DFT results

With transition-state theory on HSE06-D3(BJ)//r²SCAN+rVV10 (no better than guessing on published processes), we obtain for the initial uptake of tricarbonyl(trimethylenemethane)ruthenium after the inhibitor 3-hexyne (100 Pa; a full layer wherever it stays) on model Mo native-oxide surface (amorphous MoO$_3$, 4.1 OH sites/nm²) with respect to amorphous SiO$_2$ (4.1 OH sites/nm²) (precursor partial pressure 10 Pa) (remark: r2SCAN+rVV10 missed its lab check on sticking probabilities; first steps on ideal surfaces, not a film's selectivity; one patch of a glass that a learned potential made; the limits are for a further step that takes 1 s or no time; the reference surface relaxed to a lower form; the slab has a lower form; this approach missed its lab check on selectivity; uptake on oxidised Mo is rough) a lower limit of log10 of the uptake rate on oxidised Mo over that on SiO2 (250 °C) of 1.4, a lower limit of log10 of the uptake rate on oxidised Mo over that on SiO2 (350 °C) of -0.6, a upper limit of log10 of the uptake rate on oxidised Mo over that on SiO2 (250 °C) of 3.7 and a upper limit of log10 of the uptake rate on oxidised Mo over that on SiO2 (350 °C) of 6.1.